Calculated properties

| compound | case | method | remark | result |
|---|---|---|---|---|
| α-cristobalite SiO2(101) with single silanols (one OH per surface Si) at 4.9 per nm² | reaction O-Co(C5H5)* + MeOH → O-Co(OMe)* + CpH (co-reactant's ligand exchange; following O-H* + CoCp2 → O-Co(C5H5)* + CpH; the grafted Co is bonded to one O and one OH of the surface), 1.63 nm² surface cell | r²SCAN+rVV10 | this method missed its lab check on barriers; a spin crossing wasn't calculated; its electronic state is in doubt; the reference surface isn't in its lowest form; the reference surface relaxed to a lower form | activation energy from the adsorbed state 1.00 eV; overall energy barrier including desorption (largest rise from any state to a later one) 1.49 eV |
| dimerized silicon (100)-(2×1) whose dimers each carry one hydrogen atom and one OH group, the latter always on the same side of the row | reaction O-H* + O-GaMe2* → (O)2GaMe* + CH4 (later ligand exchange; following O-H* + GaMe3 → O-GaMe2* + CH4; the grafted Ga is bonded to one O and one OH of the surface), 1.18 nm² supercell | HSE06-D3(BJ)//r²SCAN+rVV10 with a CCSD(T) cluster correction | r2SCAN+rVV10 missed its lab check on barriers | barrier height ΔE‡ 1.28 eV; backward activation energy from the adsorbed product complex 1.61 eV |
| amorphous Si3N4 terminated with 4.3 F atoms and 4.3 NH groups per nm² | etch step (*N)SiF3 + CHF3(g) → *N(CHF2) + SiF4(g) (CHF3 breaking the last Si-N back bond; once the site has reacted with 2 HF), reacting Si initially has nearest neighbors F at 1.57, 1.58 and 1.58 Å and N at 1.67 Å and loses its bond to the one at 1.67 Å, 1.16 nm² cell | r²SCAN+rVV10 | this method missed its lab check on barriers; its edge-sharing tetrahedra may be unusually reactive; one patch of a glass that a learned potential made; one site of one small amorphous model; the surface is metastable, as it has a lower form | activation energy from the adsorbed state 2.77 eV; E(TS) − E(separated reactants) 2.34 eV; backward barrier from the surface-bound products 3.32 eV; overall energy barrier (largest increase from any state to a subsequent one, including desorption) 2.77 eV |
| LaCl3(10-10) | ligand transfer Cl* + Sn(acac)2 → acac* + SnCl(acac), which hands acac to a top La atom (originally bonded to 8 Cl), 1.96 nm² surface cell | HSE06-D3(BJ)//r²SCAN+rVV10 | r2SCAN+rVV10 missed its lab check on barriers | E_a from an intermediate 0.28 eV; energy of the transition state relative to the isolated reactants -1.27 eV; backward barrier from the adsorbed product state 0.53 eV |
| Ge(111), with one H on each top Ge atom | etch step (*Ge)GeHF2 + HF(g) → *GeH + GeHF3(g) (HF breaking the last Ge-Ge back bond), 1.25 nm² cell | rev-vdW-DF2//r²SCAN+rVV10 | r2SCAN+rVV10 missed its lab check on barriers | activation energy from the adsorbed state 1.74 eV; E(TS) − E(separated reactants) 1.40 eV; backward barrier from the surface-bound products 1.43 eV |
| ZnF2(110) surface with one added formula unit of ZnF2 | ligand transfer F* + HCl → Cl* + HF, which hands Cl to the added Zn atom (originally bonded to 5 F), 1.65 nm² surface cell | ωB97M-V//r²SCAN+rVV10 | r2SCAN+rVV10 missed its lab check on barriers | activation energy from the adsorbed state 0.10 eV; energy of the transition state relative to the isolated reactants -0.50 eV; backward barrier from the adsorbed product state 0.34 eV |
| hydroxylated α-Al2O3(0001), with 15.3 bridging OH per nm² | reaction O-H* + O-Ti(OH)3* → (O)2Ti(OH)2* + H2O (condensation; following O-H* + TiCl4 → O-TiCl3* + HCl and then O-TiCl3* + H2O → O-TiCl2(OH)* + HCl and then O-TiCl2(OH)* + H2O → O-TiCl(OH)2* + HCl and then O-TiCl(OH)2* + H2O → O-Ti(OH)3* + HCl; the grafted Ti is bonded to one O and two OH of the surface), 1.37 nm² cell | rev-vdW-DF2//r²SCAN+rVV10 | not checked against measurements | barrier height ΔE‡ 0.54 eV; backward activation energy from the adsorbed product complex 0.38 eV; overall energy barrier including desorption (largest rise from any state to a subsequent one) 0.92 eV |
| otherwise bare AlSb(110) | reaction H2(g) + CH3* → H* + CH4(g) (exchange with a surface group; the molecule's H atom bonds to the surface group's C atom, and the rest of the molecule stays on the surface) at a surface Al atom, H on an adjacent Sb, 1.61 nm² surface cell | rev-vdW-DF2//r²SCAN+rVV10 | not checked against measurements | activation energy from the adsorbed state 1.25 eV; apparent activation energy (TS relative to the separated reactants) 1.19 eV; backward barrier from the adsorbed products 1.27 eV; overall energy barrier including desorption (largest rise from any state to a later one) 1.25 eV |
| amorphous SiBCN with 8 at.% H (Si28B24N54C8H10 model) | reaction B-N + CH3OH → B-OCH3 + H-N of one molecule with one B-N bond, for the bond that gave the lowest TS in the search | r²SCAN on r²SCAN+rVV10 geometries | barely checked against measurements; the glass is a bond-switching model; this glass's gap and easiest reactions may be those of defects; probably about 0.2 eV too low, to judge by coupled cluster on molecules; the molecule may have easier ways to react; the attacked bond doesn't fully break | E_TS − E(lowest state of the molecule beside the bond) 0.06 eV |
| otherwise H-terminated diamond(111) | reaction NH2* → NH* + H* (decomposition of an adsorbed fragment; the group's H moves to a surface C atom that is two bonds from its site) at two neighbouring top atoms (C-NH2 and bare C), 0.88 nm² supercell | RPBE//r²SCAN+rVV10 | r2SCAN+rVV10 missed its lab check on barriers | barrier height ΔE‡ 1.24 eV; activation energy of the backward reaction 1.18 eV |